{"formula": "tetragonal cesium manganese chloride (Cs2MnCl4)", "sg": "I4/mmm", "xc": "HSE06 hybrid DFT", "remark": "not the ground state", "unit-cell parameter a [Å]": 5.187, "c lattice constant [Å]": 17.02, "ρ_calc [g cm⁻³]": 3.356, "average nearest-neighbor distance [Å]": 2.837, "experiment": "a = 5.135 Å (α, K2NiF4 type, powder)"}
{"formula": "monoclinic C30H18", "sg": "C2/c", "case": "4 GPa", "xc": "non-SCC DFTB+LJ (tight binding)", "electron band mass [m_e]": 3.18}
{"formula": "hexagonal sodium copper sulfide (NaCuS)", "sg": "P63/mmc", "xc": "r2SCAN meta-GGA", "volume per atom [Å³/atom]": 17.6}
{"formula": "rhombohedral Ti-V-Mo-Mn compound Ti3V3MoMn", "sg": "R-3", "xc": "MACE-MPA-0 (machine-learned potential)", "volume per atom [Å³/atom]": 14.5}
{"formula": "RbPbRhF6", "sg": "F-43m", "case": "at 2 GPa", "xc": "DFT-LDA", "volume per atom [Å³/atom]": 13.3}
{"formula": "LiRuPb2O6", "sg": "R3", "xc": "HSE06 hybrid DFT", "calculated Eg [eV]": 0.00}
{"formula": "Ge2BiSe3", "sg": "C2/m", "xc": "rev-vdW-DF2", "volume per atom [Å³/atom]": 28.4}
{"formula": "tetragonal Ta-Nb compound Ta4Nb3", "sg": "I4/mmm", "xc": "PET-OMat-S (machine-learned potential)", "frequency of the lowest Γ-point optical mode (negative values denote imaginary frequencies) [cm⁻¹]": 32.34}
{"formula": "CaAuAs", "sg": "P-6m2", "case": "+1.2% uniaxial strain along [1-100]", "xc": "HSE06 hybrid DFT", "calculated Eg [eV]": 0.00}
{"formula": "W2Se", "sg": "C2/m", "xc": "r2SCAN meta-GGA", "remark": "doubtful: it includes the strain energy of another functional's geometry", "ΔEf [eV per atom]": 0.12}
{"formula": "tetragonal silver thallium indium sulfide (Ag2TlInS4)", "sg": "I-4", "xc": "LAK", "remark": "doubtful: it includes the strain energy of another functional's geometry", "ΔEf [eV per atom]": -0.48}
{"formula": "rhombohedral indium lead manganese chloride (In2PbMnCl6)", "sg": "R-3", "xc": "PBEsol+SOC", "net magnetization [μB/atom]": 0.50}